Computed values

Task: estimate the transition-state theory on RPBE with PBEsol's prefactor result for one adsorbed Zr atom on an Ti(0001) substrate (remark: the same calculation in r2SCAN+rVV10 missed its lab check on barriers).
Answer: site-to-site jump frequency per path along the easiest direction at 25 °C 2.6e+10 s⁻¹